Computed values

According to rev-vdW-DF2 on r2SCAN+rVV10 geometries, one He atom on free-standing graphene with a divacancy whose 4 rim atoms are replaced by O (remark: r2SCAN+rVV10 missed its lab check on the few such cases measured; partly strain, at r2SCAN+rVV10's lattice constant) has a ΔETS for permeation (vs. free gas) of 1.39 eV and an Ea for membrane permeation (from the physisorbed state) of 1.42 eV.

At the DFT (r2SCAN) level, the F-43m phase of SiGe with C-for-Ge substitution at 6.25% of the Ge positions (doping level 1.5×10²¹ cm⁻³) (ordered alloy phase, periodic dopants in the neutral charge state, undoped r2SCAN lattice vectors, spin-orbit effects omitted) (remark: the same calculation in HSE06 missed its lab check; other states lie between the host-like edges) shows a calculated doping-induced change in the separation of the host-like conduction and valence band edges of -0.011 eV.

According to DFT (r2SCAN), an In atom (bonded to 4 O; to 5 O without the defect; 2.16 Å from the defect) at an O vacancy (charge 0; the missing O was bonded to 2 In and 2 Zn; nearest metals In at 1.7 Å, Zn at 2.1 Å, In at 2.2 Å, Zn at 2.6 Å and Ga at 3.2 Å) in amorphous indium gallium zinc oxide with an atomic ratio of In:Ga:Zn = 3:1:1 (remark: such values missed their lab check, which had only other elements; a learned potential made the glass) has a C_Q(¹¹⁵In) of 316 MHz and an asymmetry parameter of the nuclear quadrupole interaction of 0.85.

At the LAK on r2SCAN geometries level, an In atom (bonded to 6 O; 3.42 Å from the defect) at interstitial H (charge -1; as a hydroxyl; nearest metals In at 2.6 Å, In at 2.7 Å, Ga at 2.8 Å, In at 2.8 Å and In at 3.0 Å) in non-crystalline InGaZnO₄ formed by cooling at 270 kelvin per picosecond (remark: such values missed their lab check, which had only other elements; a learned potential made the glass; metals trap two of the electrons, and in HSE06 such forms are almost never as stable as charge +1; includes a lasting rearrangement of the glass) shows a C_Q(¹¹⁵In) of -304 MHz.

According to PBEsol on rescaled r2SCAN geometries (VASP), Al-site Re at the (111) ISF in Al [Fm3̄m, #225] (remark: not checked against measurements; the reference site may not be converged) has a segregation energy at the site closest to the fault plane (negative = bound) of 0.079 eV and a minimum segregation energy among sites near the fault, negative if attractive of -0.096 eV.

At the r2SCAN-D4/SMD//B3LYP-D4 level, the cleavage of the Si–N bond by HF in water for the Si(NH₂)₃-NHBH₂ cluster model of SiBN (associative pathway, 3 additional explicit waters, etchant concentration 1 mol/L) (remark: this method missed its lab check) shows a relative Gibbs energy of the pre-reactive complex (25 °C, separated reactants as zero) of -2.8 kJ/mol, a Gibbs free energy change at 25 °C from the separated reactants to transition state 1 (Si-F bond-forming step) of 3.9 kJ/mol, a relative Gibbs energy of intermediate 1 (adduct, 25 °C, separated reactants = 0) of -49.7 kJ/mol, a ΔG(TS2) vs. separated reactants (Si–O formation, 2 H transfers, 25 °C) of 9.6 kJ/mol, a ΔG of the second intermediate vs. separated reactants (adduct, 25 °C) of -64.7 kJ/mol and a G(TS3) − G(separated reactants) at 25 °C for Si–N bond breaking with 2 H transfers of 20.9 kJ/mol.

At the RPBE level, a 6-atom Mo cluster on bare TiC(100) (lowest form found, unreacted with the surface) (remark: the same calculation in r2SCAN+rVV10 missed its lab check; rests on an intact structure that is metastable against reacting with the surface) shows an E_frag (3 + 3 atoms, fragments adsorbed) of 2.67 eV.

At the DFT (LDA) level, polar orthorhombic (Pca21) ZrO2 with Gd on 6.25% of the cation sites and compensating vacancies on 1.56% of the O sites (stress-free, one quasi-random Zr30Gd2O63 cell, uniform polarization reversal with oxygen crossing the cation planes, through Pbcm) (remark: not checked against measurements) shows a polarization reversal barrier of 144.0 meV per formula unit, an energy difference between the reversed and initial states at fixed dopant positions of 15.4 meV per formula unit and a switched charge density along c divided by two (Ps) of 68.1 μC/cm2.